Computed values

With PBEsol, we obtain for ordered Li2Te0.25S0.75 (#221) a hole effective mass mh* harmonically averaged over directions of 0.602 m_e, a Hill-averaged shear modulus GH of 28.21 GPa, an E_VRH of 67.49 GPa, a highest phonon frequency at q = 0 for the cell used in the calculation of 510.1 cm-1, an excess enthalpy over a mechanical mixture of Fm-3m Li2S and Fm-3m Li2Te of 35.68 meV atom⁻¹ and a ν (Hill average) of 0.196.

With r2SCAN+rVV10, we obtain for ordered Mo0.25W0.75O3 (#8) (remark: doubtful) a hole effective mass mh* harmonically averaged over directions of 1.688 m_e.